{"compound": "Fm-3m HfO2(110) on Cmcm Ca3VN3(100)", "method": "r²SCAN+rVV10 with HSE06 band edges", "valence band step from the substrate to the film [eV]": -3.70, "conduction band step from the substrate to the film [eV]": -0.172}
{"compound": "Fm-3m KI(100) on C2/c ZnSiO3(110)", "method": "r²SCAN+rVV10 with HSE06 band edges", "valence band step from the substrate to the film [eV]": 1.75, "conduction band step from the substrate to the film [eV]": 0.907}
{"compound": "trigonal La2O2S(01-11)/cubic SrTiO3(100) heterojunction", "method": "r²SCAN+rVV10 with HSE06 band edges", "valence band step from the substrate to the film [eV]": 0.624, "conduction band step from the substrate to the film [eV]": 1.37}
{"compound": "trigonal SrGeTeO6(11-22)/cubic Mg2Ge(111) heterojunction", "method": "r²SCAN+rVV10 with HSE06 band edges", "valence band step from the substrate to the film [eV]": -3.96, "conduction band step from the substrate to the film [eV]": 0.860}